First-principles data

Within r2SCAN meta-GGA, GaFe3Zr2 (space group P6_3/mmc) is found to have a Fe–Fe nearest-neighbor distance of 2.45 Å, a first-neighbor distance r(Fe–Ga) of 2.55 Å and a first-neighbor distance r(Zr–Fe) of 2.95 Å.
Co4NiAgS8 (space group F-43m) was studied in r2SCAN meta-GGA, where its magnetic moment equals 0.00 Bohr magnetons per atom.
GaHgSeCl (space group P3m1) was studied in r2SCAN+rVV10 shifted to the HSE06 gap, where its long-wavelength limit of the optical refractive index n∞ equals 2.43, its ion-clamped dielectric constant equals 5.93, its refractive index n (λ = 589 nm) equals 2.71, its birefringence in the long-wavelength limit equals 0.114, its birefringence at a wavelength of 589 nm equals 0.179 and its threshold energy for direct absorption of 1 per micrometer equals 2.43 eV.
AcMg2VN4 (space group Pmn21) was studied in HSE06 hybrid DFT, where its calculated min. direct gap equals 3.58 eV, its bandgap calculated with spin–orbit coupling (SOC) equals 3.34 eV and its calculated minimum direct band gap with spin-orbit coupling equals 3.52 eV.